First-principles data

1. Ge(001)-(2×1):H surface, apart from the reacting sites, reaction SiH3Cl(g) → SiH2Cl* + H* (dissociative adsorption; SiH2Cl goes to the Ge atom and H to the Sn atom) at the two atoms of one dimer (bare Ge and bare Sn), 2.56 nm² cell: HSE06-D3(BJ)//r2SCAN+rVV10 with a ωB97M-V cluster correction (remark: r2SCAN+rVV10 missed its lab check on barriers) barrier height referenced to the adsorbed state 1.14 eV, TS energy vs. separated reactants 0.54 eV, reverse barrier 2.06 eV, overall energy barrier (largest rise from any state to a later one) 1.14 eV
2. hydroxylated monoclinic HfO2 (-111) with terminal OH, bridging OH and H2O densities of 2.3, 2.3 and 2.3 nm⁻² respectively, reaction O-H* + Sn(NMe2)4 → O-Sn(NMe2)3* + HNMe2 (first ligand exchange), 1.31 nm² cell: r2SCAN+rVV10 (remark: this method missed its lab check on barriers; a barrierless path may exist) barrier height referenced to the adsorbed state 0.08 eV, TS energy vs. separated reactants -1.32 eV, reverse barrier from the adsorbed products 0.07 eV
3. α-cristobalite SiO2(101) with a single-silanol density of 4.9 nm⁻², reaction O-H* + GeF4 → O-GeF3* + HF (first ligand exchange), 1.63 nm² cell: r2SCAN+rVV10 (remark: this method missed its lab check on barriers; the saddle covers only part of the step) E_act (adsorbed reactants → TS) 0.53 eV, energy of the transition state with respect to the infinitely separated reactants -0.21 eV, overall energy barrier including desorption (largest rise from any state to a subsequent one) 0.63 eV
4. Ge(111), with one H on each top Ge atom, etch step (*Ge)SiH2(OH) → *GeH + SiH(OH)(g) (SiH(OH) leaving), 1.25 nm² cell: rev-vdW-DF2//r2SCAN+rVV10 (remark: r2SCAN+rVV10 missed its lab check on barriers; the products lie above the transition state; the saddle covers only part of the step) kinetic barrier 1.91 eV, overall energy barrier (largest increase from any state to a subsequent one, including desorption) 2.29 eV
5. hydroxylated monoclinic ZrO2(001) surface bearing 7.5 bridging OH per nm², reaction O-H* + O-Ta(NMe2)4* → (O)2Ta(NMe2)3* + HNMe2 (later ligand exchange; following O-H* + Ta(NMe2)5 → O-Ta(NMe2)4* + HNMe2; the grafted Ta is bonded to two O of the surface), 1.07 nm² cell: RPBE//r2SCAN+rVV10 (remark: r2SCAN+rVV10 missed its lab check on barriers) barrier height ΔE‡ -0.41 eV, reverse barrier from the adsorbed products 0.77 eV
6. InP(110) at zero adsorbate coverage, etch step (*Cl)(*PCl)InCl2 → the surface without it + InCl3(g) (InCl3 leaving; once the site has reacted with 3 Cl2), 1.47 nm² cell: ωB97M-V//r2SCAN+rVV10 (remark: not checked against measurements; a lower path may exist; it's only for a move to another site; the saddle may be that of another motion) ΔE‡ 0.76 eV, reverse barrier from the adsorbed products 0.76 eV, overall barrier including desorption (largest rise from any state to a later one) 1.65 eV
7. F/Si(110) at a coverage of one F on every top-layer Si atom, etch step (*Si)(*SiF)SiF2 + F2(g) → (*Si)SiF3 + *SiF2 (F2 breaking the Si-Si chain bond; once the site has reacted with 1 F2), 1.25 nm² cell: HSE06-D3(BJ)//r2SCAN+rVV10 with a ωB97M-V cluster correction (remark: r2SCAN+rVV10 missed its lab check on barriers; a lower path may exist; for an etchant aimed at that atom, though a free one may go elsewhere) E_act (adsorbed reactants → TS) 0.23 eV, E_TS (relative to separated reactants) 0.12 eV, overall energy barrier (largest rise from any state to a later one) 0.23 eV
8. Si0.5Ge0.5(100) with an Si-OH and an Ge-H end to every dimer, on alternate sides of the row, etch step (*Ge)(*GeH)(*Si)Si(OH) + HF(g) + HF(g) → (*Ge)(*GeH)(*Si)SiF + HF(g) + H2O(g) (HF replacing OH, with a second HF as the proton's relay), at a site where one Si atom starts bonded to O at 1.66, Si at 2.37, Ge at 2.39, Ge at 2.46 Å, 1.22 nm² cell: rev-vdW-DF2//r2SCAN+rVV10 (remark: r2SCAN+rVV10 missed its lab check on barriers; one random arrangement of the alloy) E(TS) − E(adsorbed state) 0.68 eV, E_TS relative to the separated reactants -0.39 eV, reverse barrier from the adsorbed products 0.77 eV, overall barrier including desorption (largest rise from any state to a later one) 0.77 eV
9. a-Ta2O5 with 4.7 OH/nm², reaction O-H* + AlCl3 → O-AlCl2* + HCl (first ligand exchange), 1.27 nm² cell: r2SCAN+rVV10 (remark: this method missed its lab check on barriers; a higher saddle may lie on the way; one patch of a glass that a learned potential made; other bonds change too) barrier height referenced to the adsorbed state 1.19 eV
10. β-Si3N4(0001) with 6.0 NH2 and 6.0 NH per nm², reaction N-H* + Zr(OMe)4 → N-Zr(OMe)3* + MeOH (first ligand exchange), 1.50 nm² cell: r2SCAN+rVV10 (remark: this method missed its lab check on barriers) E_act (adsorbed reactants → TS) 0.73 eV, energy of the transition state with respect to the infinitely separated reactants -0.46 eV, reverse barrier from the adsorbed products 0.25 eV
11. bare anatase TiO2(001), etch step COF2(g) → COF (on 1 O and 1 Ti) + F (on 1 Ti) (COF2 breaking its C-F bond), 1.28 nm² cell: r2SCAN+rVV10 (remark: not checked against measurements; a barrierless path may exist; a higher saddle may lie on the way; the path starts from an adduct; the saddle covers only a later part of the step; the surface is metastable, as it has a lower form) E(TS) − E(adsorbed state) 0.46 eV, E_TS relative to the separated reactants -2.06 eV
12. H/GaN(000-1), reaction GeH4(g) + H* → GeH3* + H2(g) (exchange with a surface group; the molecule's Ge atom gives one of its own H atoms to the leaving group, and takes the surface's) at a surface N atom, H on three top atoms in four, 1.05 nm² cell: r2SCAN+rVV10 (remark: not checked against measurements; a lower path may exist) barrier height with respect to an intermediate 3.02 eV, TS energy vs. separated reactants 2.53 eV, reverse barrier from the adsorbed products 2.49 eV
13. amorphous Hf2Si2O5N2, reaction Hf-O + NH3 → Hf-NH2 + H-O of one molecule with one Hf-O bond, at one 2.02 Å bond picked for a low transition state, with the attacked Hf bonded to 6 O, and the leaving O to 2 Hf at an angle of 104° to the bond: rev-vdW-DF2 on r2SCAN+rVV10 geometries (remark: barely checked against measurements; a learned potential made the glass; other bonds change too; probably about 0.2 eV too low, to judge by coupled cluster on molecules; the search is unsure in glasses with a metal; includes the molecule's move from another atom, where it may react more easily) transition-state energy above the molecule's lowest state beside the bond 0.39 eV
14. SrTiO3 glass, reaction Ti-O + H2 → Ti-H + H-O of one molecule with one Ti-O bond, at one 1.84 Å bond picked for a low product, with the attacked Ti bonded to 5 O, and the leaving O to 1 Ti and 4 Sr at angles of 89°, 95°, 105° and 159° to the bond: r2SCAN+rVV10 (remark: barely checked against measurements; a learned potential made the glass; other bonds change too; probably about 0.2 eV too low, to judge by coupled cluster on molecules; the search is unsure in glasses with a metal; reducing the cations instead may be far more favourable; includes the molecule's move from another atom, where it may react more easily; the attacked bond doesn't fully break) transition-state energy above the molecule's lowest state beside the bond 0.90 eV
15. 2×1 dimer-reconstructed diamond(100) surface, one H per dimer atom, etch step (*C)2CH2 + H(g) → (*C)CH3 + *C• (H• breaking the C-C back bond; once the site has reacted with 1 H2), 1.01 nm² cell: r2SCAN+rVV10 (remark: this method missed its lab check on barriers; semilocal DFT tends to lower or remove radicals' barriers) E(TS) − E(adsorbed state) 1.38 eV, E_TS relative to the separated reactants 1.29 eV, reverse barrier 1.43 eV, overall barrier (largest rise from any state to a later one) 1.38 eV
16. otherwise clean InSb(110), reaction H* + H* → H2(g) (recombinative desorption) at two bonded surface atoms (In-H and Sb-H), 1.80 nm² cell: r2SCAN+rVV10 (remark: this method missed its lab check on barriers) forward reaction barrier, E_a,fwd 1.12 eV, reverse barrier from the adsorbed products 1.51 eV
17. GeSe2 glass, reaction Se-Se + HCl → Se-Cl + H-Se of one molecule with one Se-Se bond, at the bond with the lowest transition state found: PBE0-D3(BJ) on r2SCAN+rVV10 geometries (remark: barely checked against measurements; a learned potential made the glass; probably about 0.2 eV too low, to judge by coupled cluster on molecules; the attacked bond doesn't fully break) transition-state energy above the molecule's lowest state beside the bond 1.55 eV
18. α-Al2O3(0001) slab with a fluorinated surface holding 10.2 F per nm², ligand transfer F* + BCl3 → Cl* + BFCl2, which hands Cl to a top Al atom (originally bonded to 2 O and 2 F; already with 1 Cl in place of as many F), 1.37 nm² cell: rev-vdW-DF2//r2SCAN+rVV10 (remark: r2SCAN+rVV10 missed its lab check on barriers; a lower path may exist; the saddle may be that of another motion; the starting surface has a lower form) E(TS) − E(adsorbed state) 2.31 eV, E_TS relative to the separated reactants 1.98 eV, reverse barrier from the adsorbed products 1.54 eV, overall barrier including desorption (largest rise from any state to a later one) 2.31 eV
19. bare MgO(100), ligand transfer O* + PF5 → O-PF4* + F*, which hands F to a top Mg atom (originally bonded to 5 O), 1.41 nm² cell: rev-vdW-DF2//r2SCAN+rVV10 (remark: not checked against measurements; a higher saddle may lie on the way; a lower path may exist; the saddle covers only part of the step; the saddle may be that of another motion) E(TS) − E(adsorbed state) 2.27 eV, E_TS relative to the separated reactants -0.20 eV
20. hydroxylated (0001) surface of wurtzite-type ZnO, bearing 5.6 bridging OH groups per square nanometre, reaction O-H* + SiH3(NiPr2) → O-SiH3* + HNiPr2 (first ligand exchange), 1.08 nm² cell: r2SCAN+rVV10 (remark: this method missed its lab check on barriers; a barrierless path may exist; a higher saddle may lie on the way; other bonds change too; the polar slab has an unscreened field) barrier height referenced to the adsorbed state 0.30 eV